{"formula": "interstitial O near the interface of amorphous ZrO2 on amorphous Al2O3", "case": "4.3 Å into the amorphous ZrO2 from interface 1, bonded to 1 O + 2 Zr at charge +2, bonded to 3 Zr at charge -2", "xc": "TASK", "remark": "one site in one model; one charge is only metastable; the glass itself may hold the carrier; includes a wider rearrangement of the stack; the defect moves or rebonds away from this site; its depth differs with its charge; the same calculation in HSE06 missed its lab check", "Fermi level above the amorphous ZrO₂ VBM at which charge states +2 and +1 have equal formation energy [eV]": -0.02, "Fermi level above the amorphous ZrO₂ VBM at which charge states +2 and 0 have equal formation energy [eV]": -0.03}